Computed values

NiSi (Pnma), Ge–O complex, with Ge substituting for Si and O sitting off-center in the Ni vacancy,, MnP-type, 96-site supercell, pair separation 2.86 Å, lattice-site separation 2.39 Å, no common host neighbors, O coordinated by 3 Si by r2SCAN (remark: not checked against measurements; may include binding to the vacancy beside O) → binding energy (positive for attraction) 0.172 eV
amorphous oxide with a metal composition of In:Ga:Zn = 1:3:6, O atom (bonded to 1 Ga and 2 Zn; 3.67 Å from the defect) at an O vacancy holding one H (charge -1; as H on metal; the missing O was bonded to 2 Ga and 2 Zn; nearest metals Zn at 1.8 Å, Zn at 2.2 Å, Ga at 2.7 Å, Ga at 3.1 Å and Ga at 3.4 Å) by LAK on r2SCAN geometries (remark: such values missed their lab check; a learned potential made the glass; it may ionize in a larger cell; metals trap two of the electrons, and in HSE06 such forms are almost never as stable as charge +1) → ¹⁷O quadrupolar coupling constant C_Q 4.12 MHz